Simulation summary

According to rev-vdW-DF2, the band of the symmetric C-H stretch of CH3 bonded to Si (the lower in wavenumber of 2 such; one mode per cell) at the reacting site after the step O-H* + HfCl4 → O-HfCl3* + HCl on α-cristobalite SiO2(101) with a trimethylsiloxy grafting density of 2.4 nm⁻² and 2.4 OH groups per nm² (in-plane cell area of 1.6 nm²) (remark: one of several forms of this termination; the product may have lower forms) has a bond length averaged over the stretching bonds of 1.108 Å.